DFT results

rVV10 predicts that an atomically thin sheet of TaSe2 (tantalum selenide) (bilayer, parallel stacking, Se over Se) has an E_vac − E_F of 4.84 eV.
LDA gives a sheet of SnZnS2 (two layers, parallel, S over S) (remark: doubtful) an E_vac − E_F of 3.63 eV.
r²SCAN predicts that a sheet of CoSe (two layers, parallel, Se over Se) has an E_vac − E_F of 4.51 eV.
LDA predicts that a sheet of Ni3GaTe2 (two layers, turned 180°, Te over Ni) has an E_vac − E_F of 4.50 eV.
HSE06+D3(BJ) gives an atomically thin sheet of Ni2SnTe2 (nickel tin telluride) (bilayer, one layer rotated by 180°, Te directly above Sn) an E_vac − E_F of 5.16 eV.
r²SCAN+D3(BJ) gives an atomically thin sheet of SnAsSe3 an E_vac − E_F of 5.14 eV.
r²SCAN gives a sheet of TaS2 (two layers, parallel, S over S) an E_vac − E_F of 6.09 eV.
LDA predicts that a sheet of Mn2SSe2 has an E_vac − E_F of 5.35 eV.
r²SCAN+D3(BJ) gives an atomically thin sheet of Ni2AsSe2 (2L, parallel, top-layer Se over bottom-layer As) an E_vac − E_F of 5.36 eV.
r²SCAN+D3(BJ) gives an atomically thin sheet of ZnSnO3 (zinc tin oxide) (remark: doubtful) an E_vac − E_F of 5.42 eV.